First-principles data

RPBE//rev-vdW-DF2 run on fragmentation of surface-bound Ni(CH3NC(CH2)NCH3) into adsorbed atomic nickel and adsorbed CH3NC(CH2)NCH3 on the silicon-terminated NiSi2(111) facet finished: transition-state energy relative to the adsorbed reactant = 0.87 eV
r2SCAN+rVV10//rev-vdW-DF2 run on the reaction BH2Br* → BHBr* + H* on Mo(110) (remark: the same calculation in rev-vdW-DF2 missed its lab check) finished: transition-state energy relative to the adsorbed reactant = 0.53 eV, energy of the activated complex relative to the reactant in the gas phase = -2.66 eV
optB88-vdW//rev-vdW-DF2 run on the reaction CH3CH2I* → CH3CHI* + H* on Ir(111) (remark: the same calculation in rev-vdW-DF2 missed its lab check; a reactant or product has no intact minimum) finished: transition-state energy relative to the adsorbed reactant = 0.83 eV, energy of the activated complex relative to the reactant in the gas phase = -0.30 eV
r2SCAN+rVV10//rev-vdW-DF2 run on surface reaction CHCHO_ads → HCO_ads + CH_ads over Rh(211) (remark: the same calculation in rev-vdW-DF2 missed its lab check; the slab's lower magnetic state isn't used) finished: transition-state energy relative to the adsorbed reactant = 0.81 eV
optB88-vdW//rev-vdW-DF2 run on dissociation of adsorbed CHNH into CNH* and H* on Si-terminated C54 TiSi2(111) (remark: the same calculation in rev-vdW-DF2 missed its lab check) finished: transition-state energy relative to the adsorbed reactant = 1.46 eV
optB88-vdW//rev-vdW-DF2 run on surface step AlH(N(CH3)3)* → AlH* + N(CH3)3* on the Al/Sc-terminated Al3Sc(111) surface (remark: the same calculation in rev-vdW-DF2 missed its lab check) finished: transition-state energy relative to the adsorbed reactant = 0.54 eV
optB88-vdW//rev-vdW-DF2 run on loss of a C atom from CCHCHCC* to the Ru(10-11) surface, leaving CCHCHC* + C* (remark: the same calculation in rev-vdW-DF2 missed its lab check) finished: transition-state energy relative to the adsorbed reactant = 0.93 eV
r2SCAN+rVV10//rev-vdW-DF2 run on the reaction IrCp(CO)2* → Ir(CO)2* + (Cp)* on Si-terminated IrSi(011) (axes b < a < c) (remark: the same calculation in rev-vdW-DF2 missed its lab check) finished: transition-state energy relative to the adsorbed reactant = 0.14 eV, energy of the activated complex relative to the reactant in the gas phase = -2.60 eV
rev-vdW-DF2 run on SiF3N(CH3)2_ads → SiF2N(CH3)2_ads + F_ads on silicon-terminated tetragonal MoSi2(112) (remark: this method missed its lab check) finished: transition-state energy relative to the adsorbed reactant = 0.51 eV, energy of the activated complex relative to the reactant in the gas phase = -0.32 eV
optB88-vdW//rev-vdW-DF2 run on SiI3OH* → SiI3* + OH* on Si-terminated Mo3Si(110) (remark: the same calculation in rev-vdW-DF2 missed its lab check; DFT didn't follow the whole path) finished: transition-state energy relative to the adsorbed reactant = 1.14 eV, energy of the activated complex relative to the reactant in the gas phase = -1.21 eV
optB88-vdW//rev-vdW-DF2 run on the reaction SiClI* → SiI* + Cl* on Si-terminated CoSi2(111) (remark: the same calculation in rev-vdW-DF2 missed its lab check) finished: transition-state energy relative to the adsorbed reactant = 0.67 eV
optB88-vdW//rev-vdW-DF2 run on the reaction CH3C(CH)CH* → CH3C(C)CH* + H* on N-terminated ε-TaN(10-11) (remark: the same calculation in rev-vdW-DF2 missed its lab check; the barrier may be far too high, as the path may not begin at the reactant's lowest pose) finished: transition-state energy relative to the adsorbed reactant = 1.01 eV